formula; symmetry; case; method; remark; result
RuPbSrBaO6; F-43m; -; DFT (r2SCAN); not the ground state; V/N 15 A^3/atom
B7N5P2; R3m; -; PET-OMat-S (machine-learned potential); -; V/N 7 A^3/atom
NiIrCoTa; Pmmm; -; PET-OMat-S (machine-learned potential); -; E_form -0.4 eV atom⁻¹
InYF6; R-3; -; DFT (LDA); doubtful: it relaxed to a cell whose proportions differ from the given one's by over 8%; Debye temperature (elastic) 268.6 K
Rh4CoBaP2; Immm; -; DFT-PBEsol; -; DOS within ~0.2 eV of EF 0.549 states/eV per atom
PbAg2AlSe4; I222; -; DFT-PBEsol; -; V/N 23 A^3/atom
Pd5Ir3; P4/mmm; -; vdW-DF2; -; V/N 16 A^3/atom
TiCsSe2; C2/c; -3% isotropic strain within the (100) plane; hybrid DFT (HSE06); doubtful; directionally averaged hole effective mass (harmonic mean) 4.761 m0